GGA-PBEsol run on NiAs-type IrSn finished: N(E) within ~0.2 eV of EF = 0.393 states/eV per atom, mean Fermi velocity ⟨vF⟩ = 7.969 10⁵ m/s
r²SCAN+SOC run on orthorhombic BaAuSn [Imm2] finished: N(E) within ~0.2 eV of EF = 0.317 states/eV per atom
HSE06+D3 run on orthorhombic NaH₃O₂ [Pbca] finished: average electron effective mass = 0.49 m_0
GGA-PBEsol run on W5Ag, (010) film, about 14 Å thick ({100} on the underlying cubic axes), with Ta for the outermost W finished: E_vac − EF = 4.41 eV
GGA-PBEsol run on Hf3TiNi4Ga2Bi2 [C2] finished: orientationally averaged effective hole mass (harmonic average) = 0.699 m_0, enthalpy of mixing ΔH_mix from the I-42d end members Hf₂Ni₂GaBi and Ti₂Ni₂GaBi = 6.447 meV atom⁻¹
GGA-PBEsol run on monoclinic Ag₂CO₃, iron atom occupying a silver lattice site, 1 in 12 finished: lattice parameter along the a axis = 3.149 angstrom, b lattice parameter = 9.608 angstrom, lattice constant c = 4.888 angstrom, average nearest-neighbor distance at the 3-coordinate dopant site = 2.024 angstrom, relative change in volume per atom = -0.849 %
GGA-PBEsol run on tetragonal MgMnAu₁₄ [P4/mmm], neutral vacant gold site (site 2 of 5), 32-atom cell finished: N(E) within ~0.4 eV of EF = 0.358 states/eV per atom, spin polarization around the Fermi energy = -16.04 %, net magnetic moment of the simulation cell (spin only) = 9.015 μB, maximum spin magnetic moment on a single atom = 4.201 μB
GGA-PBEsol run on Ag3Cu2 [P4/mmm] finished: enthalpy of formation = 0.05 eV per atom
PBEsol0 run on CsBiO2 [C2/c], Pb substituting for Bi, 1 in 8 finished: calculated highest occupied to lowest unoccupied eigenvalue gap = 2.000 eV, net magnetic moment of the simulation cell (spin only) = 1 μB, maximum spin magnetic moment on a single atom = 0.179 μB
HSE run on tetragonal TiS(100) surface [I4₁md], 11.2 Å film (remark: doubtful: it includes the strain energy of another functional's geometry) finished: E_surf = 2.02 J/m^2
B1WC run on triclinic Be₄Si₃GeP₂Sb₂As₄ [P1] (remark: doubtful: it includes the strain energy of another functional's geometry) finished: enthalpy of mixing ΔH_mix from the P1 end members Be₂Ge₂PSbAs₂ and Be₂Si₂PSbAs₂ = -1.962 meV atom⁻¹
r²SCAN run on Pd3CuO6 [Cmmm], neutral Cu interstitial, 30-atom cell finished: maximum host-atom displacement = 1.119 angstrom